According to r2SCAN, the (010) surface of Mg$_2$N$_3$Ta [C2/m] (13.9 Å film) has a CBM depth below vacuum of 4.09 eV.
According to MACE-MPA-0 (machine-learned potential), the (10-10) surface of IrNi [R-3m] (4.6 Å film) has a surface energy γ of 2.32 J/m2.
According to r2SCAN+rVV10, the (010) surface of LiC2HO2 [P-1] (9.4 Å film) has an ionization potential of 6.63 eV.
At the r2SCAN+SOC level, the (001) surface of Au$_2$Nb$_2$V [I4/mmm] (22.8 Å film) shows a surface energy γ of 1.59 J/m2.